Computed values

hydroxylated wurtzite ZnO(0001), with 5.6 bridging OH per nm², surface Zn atom (bonded to 4 O; 1.2 Å below the adsorbate-free surface's top heavy atom; one of 2 alike) beside intact adsorbed ClF3, coverage 0.92 per nm² | r²SCAN+rVV10 (remark: the slab has an unscreened polarization field; partly dissociated, with a bond stretched by over 18%; at best metastable, as a reacted form is lower; a bond of the surface opens) | minimum Zn–O bond length 1.97 Å | longest Zn-O bond distance 2.13 Å